Computed values

LAK on r2SCAN geometries predicts that an O atom (bonded to 3 Ga at 1.85 to 1.98 Å) in amorphous GaZnO_x (Ga/Zn = 1/1) (pristine, quenched model 5) (remark: such values missed their lab check; a learned potential made the glass) has a quadrupole coupling C_Q of ¹⁷O of 5.10 MHz.